| Compound | Space group | System | Functional | Volume [Å³ per atom] |
|---|---|---|---|---|
| tantalum phosphide | P-6m2 | biaxial ε_∥ = -1.5%, (11-20) plane | DFT (PBEsol) | 15 |
| RuCo₂NiSi₈ | P4/mmm | - | MACE-MPA-0 (machine-learned potential) | 14 |